Calculated properties

GGA-PBEsol run on Ni2Ge in P-62m finished: volume = 11.6 Å³ per atom
PET-OMat-S (machine-learned potential) run on Mo2Au intermetallic in No. 139 finished: energy of formation = 0.24 eV per atom
HSE run on CoGa2SSe3 in No. 1 (remark: not the ground state) finished: density = 4.712 g/cm³, mean distance to the nearest neighbour = 2.355 Å, lattice constant a = 5.508 Å, lattice constant b = 5.539 Å, lattice constant c = 6.637 Å, mean distance from the Co site to its 4 nearest neighbours = 2.424 Å
SevenNet-l3i5 (machine-learned potential) run on RbYIn2Br6 (rubidium yttrium indium bromide) in No. 146 finished: elastic constant C11 = 12.87 GPa, elastic constant C12 = 10.19 GPa, elastic constant C13 = 5.95 GPa, elastic constant C33 = 6.57 GPa, elastic constant C44 = 3.49 GPa
r2SCAN+D3(BJ)-ATM run on C4H8N2O2Se in P-1 (remark: doubtful) finished: mean electron mass = 3.74 electron masses
HSEsol run on MgZrIrIn in F-43m finished: mean electron mass = 0.95 electron masses
PET-MAD-S 1.6 (machine-learned potential) run on Ba7Sc3N2 in I4/mmm finished: volume = 40.6 Å³ per atom
MACE-MPA-0 (machine-learned potential) run on MnRhZn6 in Fm-3m finished: bulk modulus = 112 GPa
B1WC run on TiS3 in Cmcm finished: theoretical band gap = 1.07 eV [experiment: TiS3 (P21/m): band gap 1.3 eV]
r²SCAN run on Ta2WMo6 intermetallic in No. 12, -1% uniaxial deformation along [001] finished: lattice constant a = 13.18 Å, lattice constant b = 4.501 Å, lattice constant c = 5.227 Å, density = 12.89 g/cm³, mean distance to the nearest neighbour = 2.729 Å, shortest distance from Mo to its first shell of neighbours = 2.719 Å
GGA-PBEsol run on Ta4Mo3 intermetallic in No. 12, (001) in-plane biaxial strain of +0.5% finished: density of states within about 0.2 eV of the Fermi level = 0.688 states/eV per atom, energy relative to the unstrained cell = 0.942 meV/atom, mean in-plane stress, positive in tension = 1.959 GPa
PBEsol+SOC run on Nb2Co7 in C2/m, +1.6% biaxial strain in the (100) plane finished: density of states within about 0.2 eV of the Fermi level = 1.404 states/eV per atom, largest spin moment on one atom = 1.024 μB, largest orbital moment on one atom, in size = 0.059 μB
rev-vdW-DF2 run on HfSeHBr in No. 160 finished: volume = 18.6 Å³ per atom
HSE run on Lu2Cu2SrPbS6 in No. 38, -0.75% uniaxial deformation along [100] finished: theoretical band gap = 2.59 eV
HSE run on Cu2GaAlS4 (copper gallium aluminum sulfide) in No. 82 finished: theoretical smallest direct gap = 2.632 eV, hole mass (harmonic mean over directions) = 0.648 m_e
HISS run on UPt2In intermetallic in No. 139 finished: theoretical band gap = 0.00 eV
SevenNet-l3i5 (machine-learned potential) run on Ti6C3N2 in C2/m, -2% biaxial strain in the (010) plane finished: volume = 10.6 Å³ per atom
GW (G0W0 from HSE06) run on wolframite-type scandium tantalate, +2.4% uniaxial deformation along [010], cell otherwise fixed finished: theoretical smallest direct gap = 6.420 eV
HSE run on Mg3Pd4Hg2 intermetallic in No. 164 finished: density of states within about 0.2 eV of the Fermi level = 0.289 states/eV per atom
MGGAC run on HfSnO4 (hafnium tin oxide) in No. 164 finished: theoretical band gap = 2.99 eV
rev-vdW-DF2 run on AlSbSiS in No. 156, at the lattice parameters of AlAsSiS finished: density of states within about 0.2 eV of the Fermi level = 0.157 states/eV per atom, mean Fermi velocity = 4.711 10⁵ m/s
r²SCAN run on Co4Rh5Zn intermetallic in No. 123, +2% uniaxial deformation along [100] finished: density of states within about 0.2 eV of the Fermi level = 0.769 states/eV per atom, spin polarisation near the Fermi level = -43.40 %, largest spin moment on one atom = 2.157 μB
r²SCAN run on CoAu2CuBi2 intermetallic in No. 12 finished: density of states within about 0.4 eV of the Fermi level = 0.500 states/eV per atom, largest spin moment on one atom = 1.667 μB
r2SCAN+D3(BJ) run on HfZrVSe6 (hafnium zirconium vanadium selenide) in No. 146 finished: volume = 23.4 Å³ per atom